Within RPBE on rescaled r2SCAN geometries, F migration by the interstitial mechanism in ZrB2 (P6/mmm) (remark: not checked against measurements) is found to have an activation energy for migration in the (001) plane neglecting zero-point energy of 1.15 eV and a ZPE-corrected (001) in-plane migration barrier (ZPE from r2SCAN) of 1.12 eV.
Nᵢ diffusion in trigonal W₂C (P3̄1m, no. 162) (stable configuration: substitutional N on the C sublattice plus the ejected C atom) was studied in r2SCAN+rVV10 on rescaled r2SCAN geometries (remark: not checked against measurements; the lowest interstitial has a host atom off its site, which may take a high barrier to reach; in the undisturbed crystal it would dissolve less, bind to vacancies more strongly and perhaps move faster; reaching this path from the most stable site may cost more), where its activation energy for migration in the (001) plane neglecting zero-point energy equals 1.03 eV and its ZPE-corrected (001) in-plane migration barrier (ZPE from r2SCAN) equals 1.01 eV.
Within r2SCAN+rVV10 on rescaled r2SCAN geometries, Brᵢ diffusion in tetragonal TiAl₃ (I4/mmm, no. 139) (stable configuration: substitutional Br on the Al sublattice plus the ejected Al atom) (remark: not checked against measurements) is found to have an activation energy for migration in the (001) plane neglecting zero-point energy of 1.14 eV and a ZPE-corrected (001) in-plane migration barrier (ZPE from r2SCAN) of 1.15 eV.